Calculated properties

Formula  Space group  Method  Result
Be4SeS3  I4mm  rVV10  directionally averaged hole effective mass (harmonic mean) 2.558 m₀; VRH shear modulus G 23.16 GPa; Hill-averaged Young's modulus 56.11 GPa; largest normal-mode wavenumber at the simulation cell's Brillouin-zone center 658.0 1/cm; BeSe–BeS mixing energy (P4/nmm endmembers as reference) 3.454 meV atom⁻¹; Poisson's ratio (Hill) 0.211
Hg₂Zn₅S₅Te₂  R3m  HSE  mean atomic volume 24 Å³/atom